First-principles data

rutile germanium(IV) oxide (P4₂/mnm, no. 136), vanadium substituting for Ge
functional: DD-RSH-CAM
remark: this method missed its lab check on levels
full width at half maximum of the emission band at 300 K for hole capture at charge -1: 0.74 eV

TaCl5 adsorbed on Si-terminated TaSi2(10-12) precovered with 6.5 I per nm², 1.53 nm² cell
functional: RPBE//rev-vdW-DF2
remark: the same calculation in rev-vdW-DF2 missed its lab check on clean surfaces; the surface itself rearranges; an adsorbed state may be short-lived; the search may have missed a lower arrangement of the layer
adsorption energy, with more negative values meaning stronger binding: 0.43 eV

vacant O site near the interface of SiO₂ on both polar faces of Al₀.₂₅Ga₀.₇₅N, d = 1.8 Å into a-SiO₂ from interface 2 (Al₀.₂₅Ga₀.₇₅N N face (000-1) / SiO₂), site bonded to 1×Ga + 1×Si
functional: HSE
remark: one site in one model; a metastable level; the defect moves or rebonds away from this site; not converged with the cell's size; this method missed its lab check; includes rebonding
optical (vertical) defect level for charge +1 → +2, referenced to the valence band edge of Al₀.₂₅Ga₀.₇₅N: 1.32 eV
reorganization energy in the final charge state, q = +1 → +2: 1.70 eV
mass-weighted atomic displacement on charge capture or emission, ΔQ (+2/+1): 12.2 amu^½ Å

InGaZnO₄ with an amorphous structure, Ga atom (with a share of the trapped electrons; neighbours O at 1.88, 1.95 and 2.03 Å; nearest metal Zn at 2.51 Å; 1.62 Å from the defect) at an O vacancy with one H 2.1 Å away (charge -1; as H on metal; the missing O was bonded to 1 Ga and 2 Zn; the metals nearest to the vacant site are Zn at 1.4 Å, Ga at 1.6 Å, Zn at 2.8 Å, Zn at 3.4 Å and Zn at 3.6 Å)
functional: r²SCAN ΔSCF
remark: not checked against measurements; a learned potential made the glass; metals trap two of the electrons, and in HSE06 such forms are almost never as stable as charge +1; without the cell's charged background, about 0.2 eV higher per unit of positive charge
Ga 2p core-level binding energy shift relative to the Ga average in the defect-free film: -0.73 eV

V_O + F near the interface of m-HfO₂(001) on amorphous SiO₂, distance to interface 2 = 0.8 Å, in m-HfO₂
functional: HSE
remark: one site in one model; this method missed its lab check
defect level (+1/0) measured from the valence band edge of monoclinic HfO₂: 5.14 eV

reaction Ru(C2H5)Cp(CO)2* → Ru(C2H5)(CO)2* + (Cp)* on Ru(0001) precovered with 3.1 C2H5 per nm², surface cell area 1.59 nm²
functional: harmonic transition-state theory on optB88-vdW//rev-vdW-DF2
remark: the same calculation in rev-vdW-DF2 missed its lab check on clean surfaces' barriers; the barrier may be too high, as the path starts above the reactants' lowest state; the path may rise further; only an estimate, as no saddle converged; may be too fast, as any rise to the separated fragments isn't counted
lg(k_fwd/s⁻¹) at 200 °C: 6.4
lg(k_fwd/s⁻¹) at 300 °C: 7.7
lg(k_fwd/s⁻¹) at 400 °C: 8.5

amorphous mixed oxide of indium, gallium and zinc in the atomic proportions 1:1:4, O atom (bonded to 1 In, 1 Ga and 2 Zn at 1.87 to 2.28 Å), pristine, quenched model 6
functional: HSE06 on r²SCAN geometries
remark: such values missed their lab check; a learned potential made the glass
¹⁷O NMR quadrupolar coupling parameter C_Q: 1.53 MHz

an intermediate of the gas-phase ligand exchange Rh(CH2CHCH2)3 + TiCl4 → Rh(CH2CHCH2)2Cl + Ti(CH2CHCH2)Cl3, singlet, with both the old and the new bonds
functional: ωB97X-D3(BJ)
titanium–carbon distance for the bond that the reaction forms: 2.14 Å
Mayer bond index of the Ti-C bond that the reaction creates: 1.02

gaseous Ni(OH)(dmap), name: (1-dimethylamino-2-propoxo)(hydroxo)nickel
functional: binary-encounter-Bethe (BEB) theory on G0W0 levels//ωB97X-D3(BJ)
remark: not checked against measurements
peak value of the total electron ionisation cross-section Q_ion: 23.5 Å²
electron energy at which the ionization cross section peaks: 88 eV

Ga₂O₃ with an amorphous structure, Ga atom (bonded to 4 O at 1.85 to 1.91 Å), pristine, quenched model 8
functional: r²SCAN
remark: such values missed their lab check; a learned potential made the glass
⁷¹Ga quadrupolar coupling constant C_Q: 20.3 MHz
asymmetry parameter of the nuclear quadrupole interaction: 0.18

reaction Cu(P(CH3)3)(acac)(g) + 3/2 [AlCl3]2(g) + 7/2 H2(g) → CuAl2(s) + Al(acac)Cl2(g) + P(CH3)3(g) + 7 HCl(g), acac: acetylacetonate
functional: CCSD(T) with measured sublimation enthalpies and rev-vdW-DF2's formation energy of the solid
enthalpy of reaction at 298 K: 6.43 eV

β-Si₃N₄ (0001) facet functionalized with NH₂ at 6.0/nm² and NH at 6.0/nm², Ta atom (in Cl4Ta; bonded to 4 Cl, and to N of the surface) of the adsorbed product of the step N-H* + TaCl5 → N-TaCl4* + HCl, adsorption density 0.67 nm⁻²
functional: PBEsol ΔSCF on r²SCAN+rVV10 geometries
remark: not checked against measurements; the product may have lower forms; less sure for a transition metal in a compound
Ta 4f7/2 CLS relative to Ta coordinated to 5 Cl in an isolated TaCl₅ molecule: -4.38 eV

reaction Al(CH3CH(CH2)CH3)3* → Al(CH3CH(CH2)CH3)2* + CH3CH(CH2)CH3* on Al-terminated RuAl(100) precovered with 1.9 (EtCp) per nm², surface cell area 1.61 nm²
functional: optB88-vdW//rev-vdW-DF2
remark: the same calculation in rev-vdW-DF2 missed its lab check on clean surfaces' barriers; counts from the reactant's rearranged layer; the top may be too high, as its layer is in a higher form than the reactant's; the search may have missed a lower arrangement of the layer; any barrier to entering the layer is left out
transition-state energy referenced to the vapour-phase reactant: -0.60 eV

bare TiC(100), ordered monolayer of the amine C4H11N (R-NH2 → RNH2*, R = butyl), 3.57 molecules per nm², 1 per cell
functional: optB88-vdW on rev-vdW-DF2 geometries
remark: not checked against measurements; noisy by about 0.05 eV
substrate work function before coating: 4.70 eV

HfO₂/SiO₂ on s-Si₀.₇₅Ge₀.₂₅(001) (pseudomorphic to Si), added O atom (bonded to 1 Si at 1.59 Å and 1 Ge at 1.87 Å with an angle of 123°; 0.3 Å into the Si0.75Ge0.25 from the Si0.75Ge0.25/SiO2 interface at the channel's upper face) at a Si dangling bond (backed by one Ge, one O and one Si) with added O (charge +1; 0.2 Å into the Si0.75Ge0.25 from the Si0.75Ge0.25/SiO2 interface at the channel's upper face) in a stack
functional: PBEsol ΔSCF on HSE06 geometries
remark: atoms' shifts narrowly missed their lab check; one small model of the interface; the alloy is an ordered stand-in; the defect has rebonded away from its first site; includes this model's interface dipole
O 1s CLS vs. the average BE in the interior of the defect-free a-SiO₂ layer atop the channel: -1.28 eV
initial-state part of the O 1s shift relative to the mean line inside the amorphous SiO₂ on the channel's upper face without the defect: 0.09 eV
final-state contribution to the O 1s core-level shift, referenced to the mean line in the defect-free amorphous SiO₂ on the channel's upper face: -1.37 eV

titanium (P6₃/mmc, no. 194), freestanding 0.51 nm thick membrane with (10-10) surface orientation, made, 4 atomic layers, both surfaces Ti-terminated and cleaved 0.85 Å above the next layer, T = 300 K, transport along [1-210]
functional: r²SCAN
remark: not checked against measurements; a lower magnetic state may have been missed; magnetic here, unlike the bulk, perhaps spuriously; functionals differ widely on its moments
ballistic electrical conductance per unit transverse length: 5.52 G₀/nm
conductance per unit cross-section in the ballistic limit: 0.841 ×10¹⁵ S/m²
ballistic G/A as a fraction of the bulk value: 1.37
(σ/τ)/(σ/τ)_bulk at equal constant τ: 1.18
G↑/(G↑ + G↓) in the ballistic limit (↑ = majority spin): 59 %

OH-terminated m-HfO₂(-111) (terminal OH: 2.3 nm⁻², bridging OH: 2.3 nm⁻²), Cl atom (bonded to Sn, and to Hf of the surface; Cl-Sn 2.57 Å, Cl-surface Hf 2.64 Å) of intact adsorbed SnCl4, adsorption density 0.76 nm⁻²
functional: r²SCAN on r²SCAN+rVV10 geometries
remark: a bond of the surface opens
Bader atomic charge q(Cl) in the electronic ground state: -0.63 e
QTAIM charge of Cl in the presence of the core hole, including the hole's charge: 0.03 e
extra electrons in the adsorbate's Bader volumes with the core hole relative to the ground state (overestimate of charge transfer): 0.21

vacancy-compensated 12.5 cation% Al-doped ZrO₂ in the polar Pca21 structure (3.12% of O sites vacant, dopants grouped on neighbouring cation sites), Zr₂₈Al₄O₆₂ cell at zero stress, coherent polarization reversal in which polar layers become spacers and vice versa
functional: r²SCAN+rVV10
remark: not checked against measurements
polarization switching barrier: 32.9 meV per formula unit
energy of the polarization-reversed state with respect to the starting state, for a fixed dopant arrangement: 27.3 meV per formula unit
Psp (half the switching charge along c): 42.1 μC cm⁻²

the reaction CuO(iPr-amd)* → CuO* + iPr-amd* on Cu(111), iPr-amd: N,N'-diisopropylacetamidinate
functional: RPBE//rev-vdW-DF2
remark: this method puts whole depositions too far uphill
reaction energy for separately adsorbed reactants and products: 0.79 eV

cubic cadmium(II) telluride, As substituting for Te, in the q = -1 charge state
functional: r²SCAN
mean QTAIM charge q(Cd) of 4 atoms 2.6 Å from the centre of the defect: 0.57 e
mean QTAIM charge q(Te) of 12 atoms 4.6 Å from the centre of the defect: -0.60 e

hydrogen interstitial close to the amorphous La₂O₃/amorphous SiO₂ interface, at a depth of 3.1 Å in amorphous La₂O₃ from interface 1, bonded to 1 La + 1 O for q = +1 and to 3 La for q = -1
functional: TASK
remark: one site in one model; shallow levels aren't counted
q(EF = E_VBM), a-La₂O₃: 1 e
equilibrium charge state at EF = EC in a-La₂O₃: -1 e

α-cristobalite SiO2(101) with 4.9 single silanols per nm², band of the O-H stretch of OH bonded to Hf (the higher in wavenumber of 2 such; one mode per cell) at the reacting site after the step Hf-O-H* + SiMe3(NMe2) → Hf-O-SiMe3* + HNMe2 (earlier: HfCl4 binds at O-H and loses Cl as HCl, then H2O replaces the grafted group's Cl with OH, releasing HCl (three times)), 1.6 nm² cell
functional: GGA-PBEsol
remark: not checked against measurements; another conformer than in r2SCAN+rVV10; a dipole slope is far from the other methods'; the product may have lower forms; rough, from few k-points
IR intensity per cell summed over both in-plane directions: 140 km/mol

titanium disilicide (Fddd, no. 70), freestanding 1.07 nm thick membrane with (001) surface orientation, made, a < b < c setting, 5 atomic planes, ordered Cl adatoms on the top face, coverage 5.1 nm⁻²
functional: r²SCAN
remark: not checked against measurements; for the clean film: magnetic here, unlike the bulk, perhaps spuriously
adsorption energy per Cl atom relative to ½ Cl₂ (negative = bound, no ZPE): -2.75 eV

Ni replacing Al at the Σ3 (112) symmetric tilt boundary about [1-10] in Cu3Au-type Al₃Sc, solute coverage of one atom per 1.64 nm²
functional: r²SCAN
remark: not checked against measurements; the host has moments that may be an artifact; the cut leaves faces that lie above the crystal's plain ones
solute-induced change in the work of separation per solute atom in the Rice-Wang model, lowest-energy site on either fracture surface (negative = embrittling): -0.32 eV
change in the Griffith work of interfacial separation due to the solute (most stable site on either fracture surface): -0.03 J/m2
free surface segregation energy E_seg (bulk Al₃Sc substitutional reference, solute in its lowest-energy site on either fracture surface, exothermic negative): -0.53 eV

reaction 2 Ni(iPr-amd)2(g) + SiHCl3(g) + 7 H2(g) → Ni2Si(s) + 4 CH3CH(CH3)NCHCH3(g) + 6 C2H4(g) + 3 HCl(g) + 4 NH3(g), iPr-amd: N,N'-diisopropylacetamidinate
functional: RPBE//rev-vdW-DF2
remark: this method missed its lab check, putting depositions too far uphill
ΔE_elec of reaction: -0.99 eV
thermodynamic driving force as ΔG of reaction at 200 °C, each gas at 1 bar: -7.31 eV
thermodynamic driving force as ΔG of reaction at 300 °C, each gas at 1 bar: -8.67 eV
thermodynamic driving force as ΔG of reaction at 400 °C, each gas at 1 bar: -9.99 eV

polar orthorhombic Hf₀.₅Zr₀.₅O₂ (space group Pca2_1) with 6.25% of the cations replaced by Sc and 6.25% by P, 0 GPa, Hf₁₄Zr₁₄Sc₂P₂O₆₄ quasirandom supercell, single configuration, single domain, 1-axis on the long axis, 3-axis on the polarization vector as defined from cubic fluorite
functional: r²SCAN+rVV10
remark: not checked against measurements; linear only in small strains; functionals disagree widely
e33: -0.55 C m⁻²

H-covered Si(100)-p(2×1) with all dimers doubly occupied (one H per dimer Si), C atom (in C8H18N2Ni; bonded to H, N and 2 C; one of 2 alike) of the adsorbed product of the step Si-H* + Ni(iPr-amd)2 → Si-Ni(iPr-amd)* + HiPr-amd (iPr-amd = N,N'-diisopropylacetamidinato), adsorption density 0.85 nm⁻²
functional: r²SCAN on r²SCAN+rVV10 geometries
remark: the product may have lower forms
Bader atomic charge q(C) in the electronic ground state: 0.44 e
QTAIM charge of C in the presence of the core hole, including the hole's charge: -0.70 e
extra electrons in the adsorbate's Bader volumes with the core hole relative to the ground state (overestimate of charge transfer): 0.23

Cu_Ti in Ti₅Si₃(0001) (Si/Ti-terminated, site depth 3.8 Å)
functional: rev-vdW-DF2
remark: this method missed its lab check on pure metals
formation energy of substitutional Cu on the Ti site (referenced to the elemental solids): 1.43 eV

clean NiSi(010) surface (indexed in Pnma with b as the shortest axis), surface Ni atom (bonded to 4 Si, and to I and Ti of the adsorbate; 0.2 Å above the adsorbate-free surface's top heavy atom) beside intact adsorbed TiI4, adsorption density 0.89 nm⁻²
functional: RPBE ΔSCF on r²SCAN+rVV10 geometries
remark: its lab check passed, but had no case like this; the thin slab distorts; the surface is metastable, as it has a lower form; partly dissociated, with a bond stretched by over 18%; at best metastable, as a reacted form is lower
nickel 2p3/2 core-electron binding energy shift (ΔCEBE) from the same level in the substrate: -0.61 eV

intermediate in the aqueous cleavage of the Si-O bond of Si(OSiH3)2(O⁻)-OSiH3 (a cluster model of SiO2 in an alkali) by F⁻, 3 further explicit waters, etchant at 1 mol/L, associative path; at this point: adduct
functional: ωB97M-V/SMD//B3LYP-D4
remark: continuum solvation is poor at so high a charge
Wiberg index of the scissile Si–O bond to the leaving group: 0.45
partial charge on the central Si from IAO population analysis: 1.85 e
partial charge on the leaving oxygen from intrinsic atomic orbital analysis: -1.02 e
Wiberg bond order (WBO) of the new silicon–fluorine bond: 0.46

INT3 species formed when aqueous HF₂⁻ cleaves the Si-O bond of the SiO₂ cluster model Si(OSiH₃)F₂-OSiH₃, 4 further explicit waters, etchant at 1 mol/L, associative path; at this point: adduct
functional: ωB97M-V/SMD//B3LYP-D4
Wiberg index of the scissile Si–O bond to the leaving group: 0.38
partial charge on the central Si from IAO population analysis: 1.96 e
partial charge on the leaving oxygen from intrinsic atomic orbital analysis: -0.85 e

orthorhombic Hf₀.₅Zr₀.₅O₂(100)/amorphous SiO₂ stack, O vacancy (charge +1; spin moment 1 μB; 4.5 Å into the orthorhombic Hf0.5Zr0.5O2 from the interface; nearest its centre are Zr at 2.2 Å, Hf at 2.2 Å and Hf at 2.4 Å) in a stack
functional: PBEsol on HSE06 geometries
remark: atoms' shifts narrowly missed their lab check; one small model of the interface; the alloy is an ordered stand-in
defect-induced Zr 3d BE shift in the initial-state approximation (one atom, 3.4 Å from the defect center): 0.17 eV